crystal; symmetry; method; barium 5p occupation number per atom; band center ε_5p − E_VBM of occupied Ba states [eV]; lanthanum 5d occupation number per atom; band center ε_5d − E_VBM of occupied La states [eV]; lanthanum 4f occupation number per atom; band center ε_4f − E_VBM of occupied La states [eV]
Cu6La2CaBa3O13; Cm, no. 8; r²SCAN+U; 5.9; -11.31; 1.2; -3.09; 0.2; -1.97